First-principles data

[r²SCAN] monoclinic Ag1 La1 Mg1 Se3 (space group Pc): magnetization M = 0.0 μB/atom